Simulation summary

- monoclinic RbScCr$_{2}$O$_{8}$ in No. 12: HSE06 calculated least direct gap 3.83 eV
- trigonal Rb$_{2}$CuInCl$_{6}$ in No. 164: HSE06 calculated least direct gap 2.86 eV
- trigonal Th$_{2}$AsON in No. 156: HSE06 calculated least direct gap 1.70 eV, calculated band gap with spin-orbit coupling 1.35 eV, density 9.59 g/cm³, energy above competing phases -14 meV/atom
- triclinic Lu$_{2}$NbO$_{5}$(OH) in No. 2: HSE06 calculated least direct gap 5.09 eV